| Crystal | Case | Theory | Remark | E(separated products) − E(separated reactants) [eV] |
|---|---|---|---|---|
| amorphous HfO2 surface with an OH density of 6.7 nm⁻² | reaction O-H* + Y(MeCp)3 → O-Y(MeCp)2* + MeCpH (Y(MeCp)3 = tris(methylcyclopentadienyl)yttrium) at a full inhibitor layer of butanethiol (bound by BuSH + OH* → C4H9S* + H2O; 3.3 per nm²), less one molecule per cell,, slab cell with a surface area of 1.19 nm² | ωB97M-V//r2SCAN+rVV10 | not checked against measurements; one patch of a glass that a learned potential made; the separated products may be too high | -0.38 |